DFT results

rearranged form of bare monoclinic HfO2(001), then modified (added HCl: 5.7 per nm²), recoil ejection of HfCl2 from the surface, kick along the outward normal to the group HfCl2 as a whole with ligands that it shared with its neighbours, which has 5 Hf-O and 1 Cl-Hf bonds to the surface and whose Hf lies 2.20 Å below the highest atom, 1.06 nm² cell at 0 K, one trajectory after a recoil of 10.75 eV, the departing fragment being the kicked atoms with any ligands that hung on them, less any that have broken away
functional: r²SCAN molecular dynamics
remark: may be off, as the trajectory didn't conserve energy well
surface-normal kinetic energy of the escaping fragment at 19.3 fs: 8.81 eV
surface-normal kinetic energy of the escaping fragment at 38.8 fs: 6.72 eV
surface-normal kinetic energy of the escaping fragment at 62.8 fs: 4.77 eV
surface-normal kinetic energy of the escaping fragment at 92.03 fs: 2.90 eV
surface-normal kinetic energy of the escaping fragment at 130.54 fs: 1.41 eV
surface-normal kinetic energy of the escaping fragment at 196.28 fs: 0.35 eV